Calculated properties

Compound & Space group & Method & Remark & Onset of direct absorption at 1 per μm [eV] & Theoretical onset above band gap [eV] & Onset of direct absorption at 10 per μm [eV] & Direct absorption at 589 nm [per μm] & Efficiency of an ideal solar cell 0.5 μm thick by direct absorption [%] \\
\hline
BaLaIO$_{6}$ & P312 & r2SCAN shifted to the HSE06 gap & - & 4.74 & 0.85 & 5.24 & 0.00 & 0.0 \\
tetragonal copper nitroprusside (CuFe(NO)(CN)$_{5}$) & - & r2SCAN shifted to the HSE06 gap & - & 4.26 & 0.33 & 5.05 & 0.00 & 0.0 \\
Ca2Fe2O5 & Pbam & r2SCAN+U shifted to the HSE06 gap & - & 3.84 & 0.23 & 4.05 & 0.00 & 0.2 \\
Nd2GeB2O8 & Pbcn & r2SCAN shifted to the HSE06 gap & 4f levels left out & 6.86 & 0.30 & 7.37 & 0.00 & 0.0 \\
Li3AlF6 & Pna21 & r2SCAN shifted to the HSE06 gap & - & 10.89 & 0.19 & 11.27 & 0.00 & 0.0 \\
TlAgPu$_{2}$Br$_{8}$ & P2/m & r2SCAN+rVV10 shifted to the HSE06 gap & - & 3.04 & 0.18 & 5.18 & 0.00 & 3.3 \\
Ba$_{3}$Al$_{2}$F$_{12}$ & Pnnm & r2SCAN shifted to the HSE06 gap & - & 9.50 & 0.28 & 10.47 & 0.00 & 0.0 \\
Rb3Cr(OH)6 & R-3c & r2SCAN+U shifted to the HSE06 gap & - & 5.36 & 0.95 & 6.04 & 0.00 & 0.0 \\
Rb$_{2}$CuCdF$_{6}$ & P4/mmm & r2SCAN shifted to the HSE06 gap & - & 3.89 & 0.15 & 5.83 & 0.00 & 0.1 \\
BaBeCl$_{4}$ & Pnna & r2SCAN+rVV10 shifted to the HSE06 gap & - & 7.29 & 0.41 & 7.70 & 0.00 & 0.0 \\
LaTaO4 & I41/a & r2SCAN shifted to the HSE06 gap & - & 6.53 & 0.15 & 6.63 & 0.00 & 0.0 \\
Cl$_3$Cs$_2$FPt & Amm2 & r2SCAN+rVV10 shifted to the HSE06 gap & - & 5.53 & 1.81 & 5.68 & 0.00 & 0.0 \\